Calculated properties

formula; symmetry; case; theory; remark; isotropic ⁷⁵As hyperfine coupling a [MHz]; axial ⁷⁵As hyperfine coupling b (A∥ = a + 2b) [MHz]
zincblende gallium(III) arsenide; No. 216; B_Ga–V_Ga pair, charge 0, spin 3/2, about Cs symmetry, nucleus: As with 3 Ga at 2.45 to 2.46 Å, 4.33 Å from the atom with the most spin; DD-PBE0 on HSE06 geometries; "the ground state is unsure; the isotropic part lacks core polarization"; 93.6; 53.7